Simulation summary

PrAuSi (P63mc)
functional: PET-OMat-S (machine-learned potential)
remark: doubtful
volume: 23 Å³/atom